Calculated properties

Task: estimate the DFT (PBEsol) result for ScZnAlO4 (space group R3m, rhombohedral).
Answer: isotropic shear modulus μ (Hill approximation) 70.85 GPa, VRH-averaged elastic modulus E 188.6 GPa, C11 284.5 GPa, C12 138.6 GPa and C13 130.8 GPa

Task: estimate the PET-OMat-S (machine-learned potential) result for Ti12BCSi4 (space group P-62m, hexagonal).
Answer: isotropic shear modulus μ (Hill approximation) 93.61 GPa, VRH-averaged elastic modulus E 231.9 GPa, C11 274.6 GPa, C12 82.01 GPa, C13 99.75 GPa and C33 222.3 GPa

Q: What does PET-OMat-S (machine-learned potential) give for Hf3Ti3Cr2N8 (space group Immm, orthorhombic)?
A: The isotropic shear modulus μ (Hill approximation) is 127.0 GPa, the VRH-averaged elastic modulus E is 325.4 GPa, the highest Γ-point phonon frequency of the simulation cell is 620.8 cm-1, the mixing enthalpy with respect to P4/mmm Ti3CrN4 and P4/mmm Hf3CrN4 is 12.49 meV per atom, the Poisson's ratio (Hill) is 0.281 and the vL (polycrystal) is 6.815 km s⁻¹.

Q: What does PET-OMAD-S (machine-learned potential) give for TiSnTe4 (space group Imma, orthorhombic)?
A: The isotropic shear modulus μ (Hill approximation) is 9.24 GPa and the VRH-averaged elastic modulus E is 24.89 GPa.